Computed values

bixbyite In2O3 [Ia-3], V_In, charge -2, spin 1/2, on the In site with 6 O at a mean 2.19 Å, about C1 symmetry, nucleus: In with 6 O at 2.15 to 2.20 Å, 2.2 Å from the atom with the most spin
functional: PBEsol on HSE06 geometries
remark: this charge is never the stable one
quadrupole coupling eQVzz/h of ¹¹⁵In: 164 MHz
net spin on the atom (in its Voronoi cell): -0.004 electrons

indium gallium zinc oxide InGaZnO4 [P2/m], Mg_Zn-O_i associate, Ga and Zn ordered in rows, charge +1, spin 1/2, about Cs symmetry, nucleus: In with 6 O at 2.08 to 2.24 Å, 2.23 Å from the atom with the most spin, mean of 2 alike
functional: HSE06
quadrupole coupling eQVzz/h of ¹¹⁵In: 195 MHz
field-gradient asymmetry η: 0.52
net spin on the atom (in its Voronoi cell): -0.001 electrons
net s spin on the atom (in its PAW sphere): -0.001 electrons
net p spin on the atom (in its PAW sphere): -0.002 electrons